First-principles data

water-induced Si–N bond scission in aqueous Si(NH2)3-N(CH3)SiH3 (a molecular model of SiCN), extra explicit H2O: 3, medium: pure water, path: associative, not the lowest found by r2SCAN-D4/SMD//B3LYP-D4 (remark: this method missed its lab check; ωB97M-V's Si-N barriers are far below those from measured etch rates) -> overall free-energy barrier ΔG‡ (25 °C, largest climb from the reactants or any earlier minimum) 92.6 kJ/mol
amorphous In-Zn oxide (In:Zn = 5:1), Zn atom (bonded to 4 O at 1.93 to 1.99 Å), defect-free, quenched sample 3 by LAK on r2SCAN geometries (remark: such values missed their lab check; a learned potential made the glass) -> ⁶⁷Zn quadrupole coupling constant (C_Q) 19.1 MHz
C* on Ru(10-11), C at 1.5 at./nm², strongest binding site by rev-vdW-DF2 -> height of the carbon atom over the uppermost atoms of the pristine surface 0.43 Å, nearest-neighbor C–Ru distance 2.01 Å, Bader net atomic charge Q(C) -0.73 e
one Ar atom on free-standing graphene with a divacancy whose 4 rim atoms each carry one H by r2SCAN+rVV10 -> ZPE correction to the energy of the transition state for passing through, relative to the free gas 0.041 eV
a-In-Ga-Mg-O (In:Ga:Mg = 1:1:1) containing an H_i defect, sample-averaged, EF = CBM, ½H2 reference by r2SCAN (remark: a learned potential made the glass; not checked against measurements) -> min. E_f over sites (charge state +1) -0.88 eV, energy of formation at the most favourable site (charge -1, only the hydride included at -1) 0.56 eV
non-crystalline In–Ga–Zn oxide with [In]:[Ga]:[Zn] = 4:1:1, O atom (neighbours Zn at 2.02 Å (which has 4 O), In at 2.16 Å (5 O), In at 2.16 Å (6 O), In at 2.39 Å (7 O)), no defects, quench #6 by r2SCAN ΔSCF (remark: not checked against measurements; a learned potential made the glass) -> O 1s core-level binding energy shift relative to the O average in the defect-free film -0.26 eV
RuTi (Pm-3m), Re diffusing by the vacancy mechanism, Ti-site species + V_Ti pair, chemical-potential range cut off by elemental precipitation or spontaneous vacancies, stability against other compounds not imposed by optB86b-vdW on r2SCAN geometries (remark: the same calculation in r2SCAN missed its lab check; may not be converged with the cell's size; diffusion in real samples may be far faster) -> activation energy of diffusion with equilibrium vacancies, Ru-rich 5.24 eV, activation energy of diffusion with equilibrium vacancies, Ti-rich 6.77 eV
YAl3N4 (Cm), Er on Y's site, an ordered alloy, with the pure elements as reservoirs by HSE06 (remark: a hybrid suits this metal reservoir poorly; the guest's 4f shell is frozen; not checked against measurements) -> midgap formation energy -0.04 eV, stable charge state q at midgap EF 0.00 e, defect formation energy at the valence band maximum (q = +1) -0.48 eV, defect formation energy at the valence band maximum (q = 0) -0.04 eV
(0001) face of hexagonal La2O3, initially bare, after each of 7.5 O per nm² is replaced by 2 Cl, periodic surface cell, 1.20 nm² in area by r2SCAN+rVV10 (remark: a rebuilt layer, which a real surface needn't reach; from a provisional projection) -> initial-state average ICOHP of the back bonds to O left unbroken, for surface La that gains 2 added Cl neighbours -3.64 eV, average La-O back-bond ICOHP after surface modification (unbroken bonds, surface La with 2 added Cl) -4.14 eV
m-HfO2(001)/a-SiO2 heterostructure, Si atom (bonded to 3 O at 1.63 to 1.66 Å and 1 Si at 2.47 Å; 1.4 Å from the defect's centre; 5.7 Å into the amorphous SiO2 from the interface) at an O vacancy (charge 0; 4.9 Å into the amorphous SiO2 from the interface) in a stack by PBEsol ΔSCF on HSE06 geometries (remark: atoms' shifts narrowly missed their lab check; one small model of the interface; the frozen core made Si's shifts 12% too large in test molecules) -> ΔBE(Si 2p) vs. the interior mean of defect-free amorphous SiO2 -0.38 eV, initial-state component of the Si 2p binding-energy shift, referenced to the average peak position inside the pristine a-SiO2 0.15 eV, final-state relaxation component of the silicon 2p photoemission shift from the average line inside the amorphous SiO2 before the defect is introduced -0.53 eV
fluorinated (1-102) surface of α-Al2O3, with 8.2 terminal and 8.2 bridging F per nm², recoil ejection of AlF from the surface, outward-normal kick to the whole AlF group incl. shared ligands, 5 Al-O and 2 F-Al bonds to the surface, Al 3.19 Å below the highest atom, 1.22 nm² cell, 0 K, one trajectory, 21.16 eV recoil, departing fragment = kicked atoms plus ligands that stayed on them, minus any that broke away by r2SCAN molecular dynamics -> height gained by the departing fragment at t = 5.82 fs 0.53 Å, height gained by the departing fragment at t = 12.35 fs 1.06 Å, height gained by the departing fragment at t = 20 fs 1.57 Å, height gained by the departing fragment at t = 28.07 fs 2.03 Å, height gained by the departing fragment at t = 37.5 fs 2.52 Å, height gained by the departing fragment at t = 47.71 fs 3.02 Å
clean anatase-TiO2(101) slab, C atom (bonded to H and 2 C; one of 6 alike) of intact adsorbed MgCp2, at a coverage of 0.86/nm² by r2SCAN on r2SCAN+rVV10 geometries (remark: partly dissociated, with a bond stretched by over 18%) -> Bader atomic charge q(C) in the electronic ground state -0.09 e, Bader charge of C with the core hole (hole charge included) -1.24 e, number of electrons gained by the adsorbate on core-hole formation from Bader analysis, which overestimates the charge transfer 0.23, max–min spread in initial-state C 1s chemical shifts among like atoms 0.63 eV
H_i near the o-Hf0.5Zr0.5O2(100)/a-Al2O3 interface, 1.4 Å into the orthorhombic Hf0.5Zr0.5O2 from interface 1, bonded to 1 O + 1 Zr at charge +1, bonded to 2 Hf + 1 Zr at charge -2 by TASK (remark: one site in one model; the same calculation in HSE06 missed its lab check) -> ε(+1/-1) − E_VBM (orthorhombic Hf0.5Zr0.5O2) 3.40 eV
indium gallium oxide (amorphous, 1 In per 5 Ga), Ga atom (bonded to 4 O; 3.65 Å from the defect) at an O vacancy (charge +2; the missing O was bonded to 2 Ga; nearest metals Ga at 2.7 Å, Ga at 2.7 Å, Ga at 2.9 Å, Ga at 2.9 Å and Ga at 3.4 Å) by HSE06 on r2SCAN geometries (remark: such values missed their lab check; a learned potential made the glass; includes a lasting rearrangement of the glass) -> nuclear quadrupole coupling constant C_Q of ⁷¹Ga -12.3 MHz
reaction Ir(EtCp)(chd)* + O* → Ir(chd)* + cyclo[C(CH2CH3)(O)CHCHCHCH]* on Ir(211), chd: 1,3-cyclohexadiene by harmonic transition-state theory on optB88-vdW//rev-vdW-DF2 (remark: the same calculation in rev-vdW-DF2 missed its lab check on barriers; an adsorbate's ring lies on the surface, and has nearly left its metal; a much lower path may exist; only an estimate, as no saddle converged) -> log10 of the site-normalized forward rate constant in s⁻¹ at unit coverages, 200 °C -27.4, log10 of the site-normalized forward rate constant in s⁻¹ at unit coverages, 300 °C -20.4, log10 of the site-normalized forward rate constant in s⁻¹ at unit coverages, 400 °C -15.4
baddeleyite (ZrO2), pair made of a substitutional F impurity at the O site and a substitutional Mg impurity at the Zr site, charge 0, spin 1/2, on the O site with 3 Zr at a mean 2.09 Å, about C1 symmetry, nucleus: Zr with 7 O at 2.05 to 2.25 Å, 2.25 Å from the atom with the most spin by HSE06 (remark: this charge is never the stable one; the isotropic part is numerically unsure by about 3 MHz; the isotropic part lacks core polarization) -> smallest-magnitude principal value of the ⁹¹Zr hyperfine tensor 8.84 MHz, intermediate-magnitude principal value of the ⁹¹Zr hyperfine tensor 9.50 MHz, ⁹¹Zr hyperfine interaction tensor eigenvalue of greatest magnitude 10.6 MHz
*CHCCHCCHO → *CHCCHCCH + *O over Rh(100) by rev-vdW-DF2 (remark: this method missed its lab check) -> barrier height from the adsorbed reactant to the transition state 1.11 eV
amorphous In-Zn oxide (In:Zn = 2:1), O atom (bonded to 3 In and 1 Zn at 2.04 to 2.35 Å), defect-free, quenched sample 6 by LAK on r2SCAN geometries (remark: such values missed their lab check; a learned potential made the glass) -> ¹⁷O quadrupolar coupling constant C_Q 1.91 MHz
gas-phase conversion of GeCl3OH to GeCl2(OH)2 via protonolysis by H2O with release of HCl by r2SCAN-D4//ωB97X-D3(BJ) (remark: the same calculation in ωB97M-V missed its lab check on activation energies) -> enthalpy of the singlet transition state relative to the separated reactants at 298 K 53.2 kJ/mol
reconstructed m-HfO2(001) (initially bare) with 8.5 per nm² of O→2 F substitutions, recoil ejection of HfF from the surface, outward normal recoil of the whole HfF group, 1 Hf-O and 5 Hf-F bonds to the surface, Hf 1.57 Å below the highest atom, 1.06 nm² cell at 0 K by HSE06 on r2SCAN geometries (remark: not checked against measurements) -> frozen-geometry removal energy E_rem of neutral HfF 21.92 eV
PdSi (Pnma), MnP-type, b < a < c, uniaxial tension along [100], all other stress components relaxed by r2SCAN (remark: past the first instability in r2SCAN) -> elastic strain energy per atom under a tensile strain of 15% 102.3 meV per atom, elastic strain energy per atom under a tensile strain of 17.5% 131.2 meV per atom, elastic strain energy per atom under a tensile strain of 20% 160.5 meV per atom
wurtzite BeO (P63mc), substitutional B impurity at the Be site, net magnetization 0 μB (q = -1), 1 μB (q = -2) by DD-r2SCAN (remark: it has rearranged away from the named sites; one charge is never the lowest (negative U)) -> mass-weighted atomic displacement between the relaxed -1 and -2 charge states 3.99 amu^½ Å, ΔR_max between charge states -1 and -2 0.61 Å
non-crystalline In–Ga–Zn oxide with [In]:[Ga]:[Zn] = 2:1:2, O atom (neighbours Ga at 1.89 Å (which has 4 O), Ga at 1.90 Å (5 O), In at 2.33 Å (6 O), In at 2.48 Å (6 O)), pristine structure from quench run 7, 1 eV line broadening, absolute energy scale set by the measured peak of ZnO by r2SCAN with a full core hole (remark: not checked against measurements; a learned potential made the glass) -> oxygen K-edge photoabsorption cross section at peak 1 of 2 1.41 Mb, O K-edge absorption cross section at the 2nd of 2 peaks 0.88 Mb
amorphous Ta2O5 with 4.7 OH per nm², Cl atom (bonded to Mo; accepting an H bond from O; Cl-Mo 2.42 Å) of intact adsorbed MoO2Cl2, coverage 0.79 per nm² by r2SCAN ΔSCF on r2SCAN+rVV10 geometries (remark: its lab check passed, but had no case like this; one small patch, and a learned potential made the glass; the surface is metastable, as it has a lower form) -> Cl 2p3/2 binding energy (referenced to the vacuum level of the adsorbate-free surface, calibrated to one measured line) 202.82 eV
ScAl (Pm-3m), free-standing 0.45 nm diameter [110] nanowire, 4 atoms per repeat, as Al2Sc2, 300 K, current along the wire by r2SCAN (remark: not checked against measurements; magnetic here, unlike the bulk, perhaps spuriously; functionals differ widely on its moments) -> ballistic quantum conductance at ΔEF = -0.2 eV 0.183 G₀, ballistic quantum conductance at ΔEF = -0.1 eV 0.0043 G₀, ballistic quantum conductance at ΔEF = +0.1 eV 0.0023 G₀, ballistic quantum conductance at ΔEF = +0.2 eV 0.103 G₀
planar-constrained hexagonal h-AlN with 4.17% of the cations replaced by Zn and 4.17% by Ge, no applied stress, one SQS realization with cell contents Al44Zn2Ge2N48 by PBEsol (remark: the same calculation in HSE06 missed its lab check) -> theoretical bandgap energy (counting any defect levels) 2.7 eV
β-Si3N4(10-10) with 4.5 NH2/nm² and 4.5 NH/nm², band of the wag of NH2 bonded to Si (the higher in wavenumber of 2 such; one mode per cell) at the reacting site after the step N-H* + HfCl4 → N-HfCl3* + HCl, computational cell 1.3 nm² in area by PBEsol (remark: such values missed their lab check in r2SCAN+rVV10; the product may have lower forms) -> vibrational frequency in the harmonic approximation 763 cm^-1
attack of HF2⁻ on SiF3-OTi(OH)3 (a cluster representing titanium silicate) that breaks the Si–O bond in water, plus 3 explicit H2O, etchant conc. 1 M, proceeding associatively on a path other than the lowest found by PBE0-D3(BJ)/SMD//B3LYP-D4 (remark: this method missed its lab check; the metal has fewer neighbors than in many solids, so may react far more easily than its film; the metal may hold too few waters; forms with a further bridge, which can be much lower, were left out) -> overall free-energy barrier ΔG‡ (25 °C, largest climb from the reactants or any earlier minimum) 61.8 kJ/mol
indium gallium oxide (amorphous, 2 In per 1 Ga), O atom (bonded to 3 In and 1 Ga; 2.63 Å from the defect) at interstitial H (charge -1; as H on metal; nearest metals Ga at 1.7 Å, In at 2.2 Å, In at 2.8 Å, Ga at 2.9 Å and Ga at 3.1 Å) by HSE06 on r2SCAN geometries (remark: such values missed their lab check; a learned potential made the glass; the structure isn't a minimum in HSE06; usually not the lowest form at this charge) -> ¹⁷O quadrupolar coupling constant C_Q 3.01 MHz
SiI3OCH3 adsorbed on Si-terminated HfSi(210) (axes b < c < a) by rev-vdW-DF2 (remark: an adsorbate has partly split; some starts fell apart, so it may be short-lived) -> ΔZPE of adsorption -0.03 eV, total net Bader charge summed over the adsorbate atoms -0.95 e, ΔΦ_ads at an area of 1.07 nm² per adsorbate 0.07 eV, highest harmonic wavenumber of the adsorbate 3026 cm^-1
(101)-oriented α-cristobalite SiO2 with 4.9 single surface silanol groups per square nanometer, etch step (*CH2)SiF(CH3)2 + HF(g) + NH3(g) → *CH3 + NH3(g) + SiF2(CH3)2(g) (HF breaking the last Si-C back bond, with NH3 as the proton's relay), simulation box with 1.63 nm² in-plane area by rev-vdW-DF2//r2SCAN+rVV10 (remark: not checked against measurements; a proton is already shared or passed in the adsorbed state) -> energy of co-adsorption of both molecules prior to reaction (exothermic negative) -1.57 eV
dissociation of adsorbed TiF4 into TiF3* and F* on Al-terminated Al3Ti(110) bearing 7.1 CH3 per nm², slab area 1.4 × 10⁻¹⁴ cm² per cell by harmonic transition-state theory on optB88-vdW//rev-vdW-DF2 (remark: the same calculation in rev-vdW-DF2 missed its lab check on clean surfaces' barriers; the layer has a lower arrangement that the search missed; counts from the reactant's rearranged layer; the top may be too high, as its layer is in a higher form than the reactant's; the search may have missed a lower arrangement of the layer; the layer is metastable; may be too fast, as any rise to the separated fragments isn't counted) -> decadic logarithm of the reactive sticking coefficient at 300 °C in the absence of blocking by the layer -4.3